Computed values

| crystal | symmetry | case | method | remark | gap of the paramagnet in DMFT's optics [eV] | reflectance at 633 nm by DMFT [%] | absorption coefficient at 633 nm by DMFT [per μm] | weight of the conductivity under 0.5 eV by DMFT, as a share of the bands' [%] | solar absorptance of a metal's flat surface by DMFT [%] | daylight transmittance of a metal's 10 nm film by DMFT [%] |
|---|---|---|---|---|---|---|---|---|---|---|
| Ni3MnSc4O12 | P-1 | double counting: following, bands: r2scan, kelvin: 600, wavelength: 633 | r²SCAN+DMFT at 600 K with no U on the anions | as a metal, which may be false | 0.0 | 20 | 10.8 | 17 | 79 | 71 |